{"compound": "Sr2Ca2SbBiO", "space_group": "I4mm", "system": "-1% uniaxial strain along [001]", "method": "DFT-HSE06", "calculated electronic band gap [eV]": 1.40}
{"compound": "InAuNiSn", "space_group": "P3m1", "system": "+0.75% biaxial strain in the (11-20) plane", "method": "DFT-PBEsol", "ρ(300 K) [μΩ cm]": 8.7}